DFT results

## Ni3Fe (space group P63/mmc, No. 194)
PBEsol results
electronic DOS in a window of about ±0.2 eV centered on the Fermi energy: 0.802 states/eV per atom
spin polarization near the Fermi level: -58.84 %
largest atomic spin magnetic moment: 2.803 Bohr magnetons
measured: Fe0.25Ni0.75 (Pm-3m): ordered moment 3.1 μB (single crystal, for Fe, 300 K, atomically ordered, neutron scattering)

## Ti3V2C5 (space group C2/m, No. 12), (0 1 0) facet, 6.3 Å thick
PBEsol results
electronic DOS in a window of about ±0.2 eV centered on the Fermi energy: 0.307 states/eV per atom

## YAg2Al (space group Fm-3m, No. 225), (1 1 0) facet, 4.8 Å thick
HSE06 results
electronic DOS in a window of about ±0.2 eV centered on the Fermi energy: 0.346 states/eV per atom

## ScNi2Al2 (space group P4/nmm, No. 129), (1 0 0) facet, 5.7 Å thick
HSE06 results
electronic DOS in a window of about ±0.2 eV centered on the Fermi energy: 0.513 states/eV per atom

## ZrTiN (space group Pmmn, No. 59), (1 0 0) facet, 9.5 Å thick
HISS results
electronic DOS in a window of about ±0.2 eV centered on the Fermi energy: 0.590 states/eV per atom

## AuAl8 (space group I4/mmm), (100) surface, 8.5 Å film
r²SCAN results
remark: doubtful
electronic DOS in a window of about ±0.2 eV centered on the Fermi energy: 0.356 states/eV per atom

## Zr2Ti2CN3 (space group R3m), (11-20) surface, 4.7 Å film
PBEsol results
electronic DOS in a window of about ±0.2 eV centered on the Fermi energy: 0.402 states/eV per atom

## MgScPd4Sn2 (space group R-3m, No. 166), (11-20) facet, 6.8 Å thick
r²SCAN results
remark: doubtful
electronic DOS in a window of about ±0.2 eV centered on the Fermi energy: 0.476 states/eV per atom

## MgNiSi (space group P4/nmm, No. 129), (1 0 0) facet, 7.7 Å thick
PBEsol results
electronic DOS in a window of about ±0.2 eV centered on the Fermi energy: 0.451 states/eV per atom

## Nb3W (space group R-3m, No. 166), (0001) facet, 3.7 Å thick
HSE06 results
electronic DOS in a window of about ±0.2 eV centered on the Fermi energy: 0.738 states/eV per atom

## Co3PdNi (space group R3m), (11-20) surface, 5.1 Å film
HSE06 results
remark: doubtful: the run may have ended in a false, metastable or unconverged electronic or spin state
electronic DOS in a window of about ±0.2 eV centered on the Fermi energy: 0.197 states/eV per atom
spin polarization near the Fermi level: 10.49 %
largest atomic spin magnetic moment: 2.287 Bohr magnetons

## Ti2NbRu3, (110) film, about 9 Å thick ({110} on the underlying cubic axes)
HSE06 results
electronic DOS in a window of about ±0.2 eV centered on the Fermi energy: 0.421 states/eV per atom